DFT results

TASK on r²SCAN geometries predicts that rhombohedral (R3m) InGaZnO4 in which 6.25% of the In is replaced by Ti ([Ti] = 7.7×10²⁰ cm⁻³) (crystal with Ga and Zn in separate layers, periodic array of neutral dopants, at the undoped r2SCAN lattice, no spin-orbit coupling) (remark: not checked against measurements; dopant states pin the Fermi level, so the carrier count is an estimate) has a mean energy of the second-lowest Ti d level in the conduction band (above the valence band edge) of 3.52 eV, a bottom of the second-lowest Ti d level in the conduction band (above the valence band edge) of 3.44 eV, a top of the second-lowest Ti d level in the conduction band (above the valence band edge) of 3.54 eV, a filling of the second-lowest Ti d level in the conduction band of 0.0 % and a share on Ti of the second-lowest Ti d level in the conduction band of 84 %.
r2SCAN meta-GGA predicts that rhombohedral (R3m) InGaZnO4 in which 6.25% of the Zn is replaced by Ti ([Ti] = 7.7×10²⁰ cm⁻³) (crystal with Ga and Zn in separate layers, periodic array of neutral dopants, at the undoped r2SCAN lattice, no spin-orbit coupling) (remark: not checked against measurements) has a mean energy of the second-lowest Ti d level in the conduction band (above the valence band edge) of 3.56 eV, a bottom of the second-lowest Ti d level in the conduction band (above the valence band edge) of 3.53 eV, a top of the second-lowest Ti d level in the conduction band (above the valence band edge) of 3.59 eV, a filling of the second-lowest Ti d level in the conduction band of 0.0 % and a share on Ti of the second-lowest Ti d level in the conduction band of 75 %.